Simulation summary

[GLLB-SC] BiSbSeTe2 [R3m], two-dimensional (2D) nanosheet, layer number N = 1: computed energy gap = 1.38 eV